Calculated properties

solid Ca(hmds)2(tmeda), molecular crystal, sp. gr. C2/c, Z(primitive) = 2, assumed isotypic with the Sr analogue by rev-vdW-DF2 => mean distance between bonded calcium and nitrogen atoms 2.451 Å, smallest intermolecular H–H separation 2.18 Å, nearest C–H distance between neighboring molecules 2.97 Å, smallest intermolecular C–C separation 3.79 Å